Simulation summary

Crystal  Space group  System  Theory  Remark  Surface energy [J/m2]
Al<sub>4</sub>Ni<sub>2</sub>RhIr  #166  (11-20) facet, 8.3 Å film  HSE06  doubtful: it includes the strain energy of another functional's geometry  1.60
GaCoIrSc  #216  (110) facet, 8.6 Å film  BEEF-vdW  doubtful: it includes the strain energy of another functional's geometry  1.69
CaCs<sub>2</sub>Cl<sub>2</sub>I<sub>2</sub>  #139  (100) facet, 10.8 Å film  GAM  doubtful: it includes the strain energy of another functional's geometry  0.19
Ir<sub>2</sub>Lu<sub>5</sub>  #15  (001) facet, 7.0 Å film  HISS  doubtful: it includes the strain energy of another functional's geometry  1.33
trirutile Ta<sub>2</sub>NiO<sub>6</sub>  -  (100) facet, 9.5 Å film  PBEsol  -  1.25
Zn<sub>6</sub>Ni<sub>5</sub>Mn  #71  (001) facet, 11.3 Å film  r2SCAN  -  1.80
Pb3S2Te  C2/c  (010) surface, 19.5 Å film  PBEsol  -  0.36
MnNbTaB<sub>4</sub>  #44  (010) facet, 4.8 Å film  HSE06  doubtful: it includes the strain energy of another functional's geometry  3.66